Simulation summary

triclinic H₂InPO₅ (space group P1̄), (001) surface plane, 13.0 Å thin film by WC (remark: doubtful: it includes the strain energy of another functional's geometry) → surface energy 0.47 J/m²
monoclinic Fe₃Co₂PtNi₆ (space group Pm) by MACE-MPA-0 (machine-learned potential) → formation energy -0.05 eV per atom
tetragonal CaCuO₂ (space group P4/mmm), Lu_Ca defect, sublattice concentration 1/8 by AM05 → density of states within about 0.4 eV of the Fermi level 0.167 states/eV per atom
orthorhombic Sr₂PdO₃ (space group Immm), (001) surface plane, 12.7 Å thin film by HSE06@PBE → calculated band gap 2.03 eV
orthorhombic W₃Ti₅Si₈ (space group Pmm2), neutral Vac_Ti defect (site 3 of 3), 32-atom supercell, elemental reference states by BEEF-vdW (remark: doubtful: it includes the strain energy of another functional's geometry) → formation energy 2.62 eV
monoclinic Ga₂Al₂AsSb₃ (space group Cm), (010) surface plane, 10.7 Å thin film by HSE06 → ionization energy 5.16 eV
Y5PtZn4 (space group P4/mmm) by HSEsol → density of states within about 0.2 eV of the Fermi level 0.646 states/eV per atom
tetragonal Sn₅Ge₁₁ (space group P4̄m2), neutral Vac_Sn defect (site 3 of 3), 32 atoms per supercell by r2SCAN → mean outward shift of the defect site's first shell of neighbours -0.873 Å, largest shift of a host atom 3.206 Å